Calculated properties

Li3Cl2Br [P3m1], Se substituting for Br (site 1 of 2), 12.5% Se by r2SCAN (remark: doubtful) => total magnetic moment per cell 1 Bohr magnetons
zinc-blende ZnS [F4̄3m, #216], neutral Zn vacancy defect (VZn), cell size N_atoms = 32 by rSCAN (remark: doubtful: the moment doesn't fit the electron count, so bands are partly filled on this k-mesh) => total magnetic moment per cell 0.888 Bohr magnetons, highest spin magnetic moment among all atomic sites 0.102 Bohr magnetons
Ga₃Al₅As₄Sb₄ [P3m1, #156], Be substituting for Al (BeAl) (site 4 of 5), Be doping level: 20% by PBEsol+D3(BJ) (remark: doubtful) => total magnetic moment per cell 0.144 Bohr magnetons, highest spin magnetic moment among all atomic sites 0.018 Bohr magnetons
Al₂SeS [P6̄m2, #187], P substituting for Se (PSe), P doping level: 12.5% by r2SCAN+D3(BJ) (remark: doubtful) => total magnetic moment per cell 1 Bohr magnetons
PbCdSSe [P3m1, #156], Bi substituting for Cd (BiCd), 1 of 9 replaced by rev-vdW-DF2 (remark: doubtful) => total magnetic moment per cell 0.415 Bohr magnetons, highest spin magnetic moment among all atomic sites 0.036 Bohr magnetons
NaTaN₂ [R3̄m, #166], neutral Ta vacancy defect (VTa), cell size N_atoms = 28 by BLYP (remark: doubtful: the moment doesn't fit the electron count, so bands are partly filled on this k-mesh) => total magnetic moment per cell 4.089 Bohr magnetons, highest spin magnetic moment among all atomic sites 0.365 Bohr magnetons
Ge₂Sn₃SiN₈ [Pm, #6], C substituting for N (CN) (site 3 of 8), C doping level: 6.25% by r2SCAN => total magnetic moment per cell 0.999 Bohr magnetons, highest spin magnetic moment among all atomic sites 0.422 Bohr magnetons
IrCoSi₂ [P2₁, #4], neutral Si vacancy defect (VSi) (next to 3 Co, 4 Ir and 6 Si), cell size N_atoms = 32 by PBE (remark: doubtful: the moment doesn't fit the electron count, so bands are partly filled on this k-mesh) => total magnetic moment per cell 3.761 Bohr magnetons, highest spin magnetic moment among all atomic sites 0.611 Bohr magnetons
GaAlN₂ [P3m1, #156], neutral Al vacancy defect (VAl) (site 2 of 3), cell size N_atoms = 48 by PBE+D3(BJ) => total magnetic moment per cell 3 Bohr magnetons, highest spin magnetic moment among all atomic sites 0.264 Bohr magnetons
InGa₂P₃ [I4̄m2, #119], Pb substituting for In (PbIn), 1 of 5 replaced by r2SCAN+rVV10 => total magnetic moment per cell 1 Bohr magnetons, highest spin magnetic moment among all atomic sites 0.099 Bohr magnetons
Na₃SbO₄ (trisodium antimonate) [P2/c, #13], N substituting for O (NO) (5-fold site), N doping level: 6.25% by LAK => total magnetic moment per cell 1 Bohr magnetons, highest spin magnetic moment among all atomic sites 0.610 Bohr magnetons
Mg2Cd2HgTe5 [R3m], Sb substituting for Cd (site 1 of 2), 16.7% Sb by TPSS (remark: doubtful: the moment doesn't fit the electron count, so bands are partly filled on this k-mesh) => total magnetic moment per cell 0.778 Bohr magnetons, highest spin magnetic moment among all atomic sites 0.182 Bohr magnetons
W₂S₃Se [C2/m, #12], Bi substituting for W (BiW) (next to 4 S and 2 Se), 1 of 8 replaced by PBE+D3(BJ) (remark: doubtful) => total magnetic moment per cell 0.255 Bohr magnetons, highest spin magnetic moment among all atomic sites 0.031 Bohr magnetons
In₂ScGaO₆ [R3, #146], neutral Sc vacancy defect (VSc), cell size N_atoms = 40 by r2SCAN => total magnetic moment per cell 3 Bohr magnetons, highest spin magnetic moment among all atomic sites 0.509 Bohr magnetons
Li₂O (lithia) [R3̄m, #166], N substituting for O (NO), 12.5% N-doped, under +2% (111) epitaxial strain by r2SCAN => total magnetic moment per cell 1 Bohr magnetons, highest spin magnetic moment among all atomic sites 0.551 Bohr magnetons
GaAlSb₂ [R3m, #160], Ti substituting for Al (TiAl), 1 of 7 replaced by PBE+U => total magnetic moment per cell 1.001 Bohr magnetons, highest spin magnetic moment among all atomic sites 0.818 Bohr magnetons
CsBe₂BO₃F₂ [R32, #155], N substituting for O (NO), 1 of 12 replaced by r2SCAN+D3(BJ) => total magnetic moment per cell 1 Bohr magnetons, highest spin magnetic moment among all atomic sites 0.425 Bohr magnetons
Cs₂AgBiBr₆ (CABB) [Fm3̄m, #225], Cd substituting for Ag (CdAg), 1 of 4 replaced by r2SCAN (remark: doubtful) => total magnetic moment per cell 0.378 Bohr magnetons, highest spin magnetic moment among all atomic sites 0.045 Bohr magnetons
Ga5AlN6 [P31m], C substituting for N (site 3 of 3), 5.56% C by PBEsol+D3 (remark: doubtful: the moment doesn't fit the electron count, so bands are partly filled on this k-mesh) => total magnetic moment per cell 0.783 Bohr magnetons, highest spin magnetic moment among all atomic sites 0.229 Bohr magnetons
CdZnIn4O8 [F-43m], N substituting for O (next to 3 In and 1 Zn), 6.25% N by r2SCAN => total magnetic moment per cell 1 Bohr magnetons, highest spin magnetic moment among all atomic sites 0.497 Bohr magnetons
Si₃Se₂O₄ [C2, #5], Sb substituting for Si (SbSi) (4-fold site), 1 of 9 replaced by PBE (remark: doubtful) => total magnetic moment per cell 0.333 Bohr magnetons, highest spin magnetic moment among all atomic sites 0.066 Bohr magnetons
Ba2LiOsO6 [Fm-3m], Sr substituting for Ba, 25% Sr by PBE => total magnetic moment per cell 1.1 Bohr magnetons, highest spin magnetic moment among all atomic sites 0.225 Bohr magnetons
Sc₃InN₄ [Cmmm, #65], neutral Sc vacancy defect (VSc) (site 2 of 2), cell size N_atoms = 32 by PBEsol (remark: doubtful: the moment doesn't fit the electron count, so bands are partly filled on this k-mesh) => total magnetic moment per cell 1.956 Bohr magnetons, highest spin magnetic moment among all atomic sites 0.209 Bohr magnetons
InGa2N3 [P3m1], Ge substituting for Ga (site 4 of 4), 25% Ge by PBEsol (remark: doubtful) => total magnetic moment per cell 0.103 Bohr magnetons, highest spin magnetic moment among all atomic sites 0.019 Bohr magnetons
GeSn3PO7 [Pmm2], far pair by HSE06 => total magnetic moment per cell 2 Bohr magnetons, highest spin magnetic moment among all atomic sites 0.409 Bohr magnetons
calcite-type FeBO3 [R-3c], In substituting for Fe, 1 in 8 by mBJ => total magnetic moment per cell 5 Bohr magnetons, highest spin magnetic moment among all atomic sites 4.182 Bohr magnetons
MoSe2, neutral Mo-on-Se antisite in a sheet, under -1% of biaxial strain in its plane, 36-atom cell by vdW-DF2 => total magnetic moment per cell 2 Bohr magnetons, highest spin magnetic moment among all atomic sites 1.605 Bohr magnetons
KMgP [Cmme, #67], neutral H interstitial (Hᵢ), -4.5% biaxial strain in the (110) plane of the ordered structure, 24-atom supercell by r2SCAN (remark: doubtful) => total magnetic moment per cell 1 Bohr magnetons
La₂O₃ (lanthanum(III) oxide) [C2/m, #12], Ba substituting for La (BaLa), 25% Ba-doped, under -4.5% (112̄0) epitaxial strain by PBE (remark: doubtful) => total magnetic moment per cell 0.000 Bohr magnetons, highest spin magnetic moment among all atomic sites 0.000 Bohr magnetons
HfSnS₂Se₂ [C2, #5], Sb substituting for Sn (SbSn), 1 of 5 replaced by r2SCAN => total magnetic moment per cell 1 Bohr magnetons, highest spin magnetic moment among all atomic sites 0.123 Bohr magnetons
β-Ge3N4 [P63/m], neutral H interstitial, 28-atom cell by HSE06 (remark: doubtful) => total magnetic moment per cell 0.000 Bohr magnetons, highest spin magnetic moment among all atomic sites 0.000 Bohr magnetons
Mg₄SiGe [P4/mmm, #123], neutral Ge vacancy defect (VGe), cell size N_atoms = 24 by PBEsol+D3(BJ) (remark: doubtful) => total magnetic moment per cell 0.363 Bohr magnetons, highest spin magnetic moment among all atomic sites 0.011 Bohr magnetons